Calculated properties

Calculations on monoclinic C$_3$H$_6$N$_2$S (space group P2$_1$/c) (at 1 GPa) with HSE06+D3(BJ) (remark: doubtful: the cells may differ in a second way, such as a distortion that only some of them made, so their differences needn't come from the stated change) yield a theoretical lowest direct band-gap energy E$_{dir}$ of 4.822 eV.

Calculations on Tl2GeSe3 (space group P-1) (+0.75% biaxial strain in the (001) plane) with PET-MAD-S 1.6 (machine-learned potential) yield a mean atomic volume of 30.7 Å³/atom.

With GGA-PBEsol, we obtain for rhombohedral CdMgO$_4$Zn$_2$ (space group R3m) a harmonic mean of the directional hole effective masses of 0.414 m0, a Voigt–Reuss–Hill shear modulus of 31.97 GPa, a Hill-averaged Young's modulus of 88.32 GPa, a second-order elastic constant C$_{11}$ of 174.9 GPa and a second-order elastic constant C$_{12}$ of 95.09 GPa.

With r²SCAN, we obtain for A15 IrNb$_3$ (+1% [111] uniaxial strain) a cell length a of 5.153 angstrom, a ρ$_{calc}$ of 11.43 g cm⁻³, a mean nearest-neighbour (NN) spacing of 2.650 angstrom, a shortest bond length from Ir to its first coordination sphere of 2.869 angstrom, a maximum first-shell Ir–neighbour separation r$_{max}$ of 2.892 angstrom and an average Poisson strain of -0.332 %. In the lab, unstrained IrNb3 (A15, Pm-3n) shows a = 5.14 Å. In the lab, unstrained IrNb3 (Pm-3n) shows a density of 11.52 g/cm³.

Calculations on hexagonal AsFeIr (space group P-62m) with rSCAN yield a near-Fermi-level density of states (DOS, window half-width ≈ 0.2 eV) of 0.550 states/eV per atom, an electron spin polarization in an energy window around E$_F$ of -27.17 % and a largest local magnetic moment (spin contribution) of 2.996 μ_B.

With GGA-PBEsol, we obtain for Au3Cu2 (space group R-3m) (on the lattice of Pd3Cu2) a near-Fermi-level density of states (DOS, window half-width ≈ 0.2 eV) of 0.283 states/eV per atom, a Voigt–Reuss–Hill shear modulus of 64.04 GPa, a Hill-averaged Young's modulus of 179.5 GPa, a second-order elastic constant C$_{11}$ of 450.9 GPa, a second-order elastic constant C$_{12}$ of 272.2 GPa and a second-order elastic constant C$_{13}$ of 222.5 GPa.

Calculations on ZrCo2P2 (space group I4/mmm) with HSE yield a net magnetization of 0.33 μ_B/atom.

Calculations on monoclinic AuO$_2$Pt (space group P2/m) (-3% [001] uniaxial strain) with SevenNet-0 (machine-learned potential) yield a mean atomic volume of 14.5 Å³/atom.

Calculations on double perovskite CoO$_6$OsSr$_2$ (space group I4/m) with PBEsol+SOC yield a net magnetization of 0.38 μ_B/atom.

With PET-OMat-S (machine-learned potential), we obtain for rhombohedral Fe$_3$GeZn$_2$ (space group R-3m) (remark: without LO-TO splitting) a highest-frequency Γ mode without LO–TO splitting of 381 cm-1.

With TM, we obtain for orthorhombic NaS$_4$ScSn (space group Imma) (keeping the ScAgSnS$_4$ lattice) a theoretical lowest direct band-gap energy E$_{dir}$ of 0.821 eV.

With GFN1-xTB (tight binding), we obtain for monoclinic Ga$_3$In$_2$P$_5$ (space group Cm) (uniaxial ε_[010] = +2.4%, ε$_⊥$ = 0) a strain-induced change in total energy of 4.956 meV atom⁻¹ and a uniaxial stress (tension positive) of 2.755 GPa.

Calculations on tetragonal B$_4$N$_5$Sc (space group I-4) with PET-MAD-S 1.6+D3(BJ) (machine-learned potential) yield a mean atomic volume of 7.1 Å³/atom.

With r²SCAN, we obtain for trigonal Cd$_3$SSe$_2$ (space group P3m1) (+2.4% [0001] uniaxial strain) an average Poisson strain of -0.758 %.

With rev-vdW-DF2, we obtain for rhombohedral BiSe$_3$Sn (space group R-3) (remark: doubtful: two programs disagree under rev-vdW-DF2) a theoretical electronic band gap of 0.00 eV.

With GGA-PBEsol, we obtain for cubic rubidium cadmium chloride a longitudinal wave speed c$_L$ in a polycrystal of 3.900 km s⁻¹, a polycrystalline transverse sound velocity of 2.019 km s⁻¹ and an elastic Debye temperature θ$_D$ of 222.3 K.

With WC, we obtain for KMg4As3 (space group R-3m) (on the lattice of KMg4Sb3) (remark: doubtful: the gap is so narrow that the bands may be inverted) a CBM effective mass of 0.07 m0.

Calculations on PdPt4 (space group C2/m) (+1% uniaxial strain along [010], other dimensions held) with EAM (force field) yield a strain-induced change in total energy of 1.748 meV atom⁻¹ and a uniaxial stress (tension positive) of 3.614 GPa.

Calculations on cubic NbO$_{12}$Rb$_4$Ta$_3$ (space group Im-3m) (keeping the K$_4$Ta$_3$NbO$_{12}$ lattice) with GGA-PBEsol yield a theoretical lowest direct band-gap energy E$_{dir}$ of 1.997 eV.

Calculations on cubic NiO$_6$Sr$_2$Ta (space group Fm-3m) with PBEsol+SOC yield a near-Fermi-level density of states (DOS, window half-width ≈ 0.2 eV) of 0.151 states/eV per atom, a largest local magnetic moment (spin contribution) of 0.813 μ_B and a magnitude of the largest atomic orbital magnetic moment of 0.076 μ_B.

With r²SCAN, we obtain for tetragonal CuGaPd$_2$ (space group P4/mmm) (-0.8% biaxial strain parallel to (001)) (remark: without LO-TO splitting) a highest-frequency Γ mode without LO–TO splitting of 228 cm-1.

Calculations on L10 MnPt with PBEsol+SOC yield a magnitude of the largest atomic orbital magnetic moment of 0.040 μ_B.

With GGA-PBEsol, we obtain for Sc2CoAl4Ge2 (space group I4/mmm) (-3.6% biaxial strain in the (100) plane) a mean atomic volume of 15.7 Å³/atom.

Calculations on hexagonal AlRu$_3$SbY (space group P-6m2) with MGGAC yield a net magnetization of 0.23 μ_B/atom.

With r²SCAN, we obtain for Mg3Y2Co2 (space group C2/m) (+4.5% biaxial strain in the (010) plane) a maximum first-shell Y–neighbour separation r$_{max}$ of 3.902 angstrom and an ε$_⊥$ (normal to the (010) plane) of -5.297 %.

Calculations on tetragonal Ru$_2$V$_3$ (space group P4/mmm) with GGA-PBEsol yield a near-Fermi-level density of states (DOS, window half-width ≈ 0.2 eV) of 1.116 states/eV per atom.

Calculations on triclinic C$_{10}$H$_{12}$N$_2$O$_4$ (space group P-1) with DSH yield a theoretical lowest direct band-gap energy E$_{dir}$ of 6.972 eV.

Calculations on tetragonal Ag$_6$AlGaMg$_8$ (space group I4/mmm) with LDA yield a near-Fermi-level density of states (DOS, window half-width ≈ 0.4 eV) of 0.305 states/eV per atom.

With MACE-MPA-0+D3(BJ) (machine-learned potential), we obtain for tetragonal AlCd$_2$CuTe$_4$ (space group I-42m) an incompressibility of 47 GPa.

Calculations on tetragonal Hf$_3$Ta$_5$ (space group P4/mmm) (keeping the Ta$_5$Nb$_3$ lattice) with GGA-PBEsol yield a theoretical electronic band gap of 0.00 eV.

With HSE, we obtain for Zn8S6TeSe (space group Pm) a theoretical lowest direct band-gap energy E$_{dir}$ of 2.894 eV and a median ħω of optical transitions of 7.011 eV.

Calculations on monoclinic germania (GeO$_2$) (space group P2$_1$/c) with HSE yield a CBM effective mass of 0.51 m0.